Crystal; Space group; Case; Method; Remark; Result
tetragonal GeHfY; P4/nmm; Y(Hf)⁰, supercell of 24 atoms; HSE06; -; D(E) averaged from about 0.4 eV below to about 0.4 eV above EF 0.554 states/eV per atom
GeRhTe3; R-3; -; rVV10; doubtful: it relaxed to a cell whose proportions differ from the given one's by over 8%; "D(E) averaged from about 0.2 eV below to about 0.2 eV above EF 0.175 states/eV per atom; isotropic shear modulus μ (Hill approximation) 16.74 GPa; Hill Young's modulus EH 43.81 GPa; stiffness matrix element C11 103.5 GPa; stiffness matrix element C12 35.02 GPa; stiffness matrix element C13 26.86 GPa"
orthorhombic LaPt₂Y; Amm2; Ca(La), 1 out of 6; r²SCAN+D3(BJ)-ATM; -; substitution energy 0.5 eV
Ti3Ru4Al; -; (100) film, about 9 Å thick ({110} on the underlying cubic axes); PBEsol; -; "unit-cell edge length a 4.281 Å; cell length b 12.12 Å; mean nearest-neighbour (NN) spacing 2.538 Å; thickness between the outermost atoms 6.436 Å"